Computed values

crystal; symmetry; method; elastic tensor component C13 [GPa]; elastic tensor component C33 [GPa]; elastic tensor component C44 [GPa]; Poisson's ratio from the Hill-averaged bulk and shear moduli; polycrystalline longitudinal elastic wave velocity vl [km/s]; S-wave velocity of the polycrystalline material [km/s]
rhombohedral AuNa4RbP2; R-3m, no. 166; HSE03; 4.34; 33.49; 6.49; 0.269; 3.238; 1.819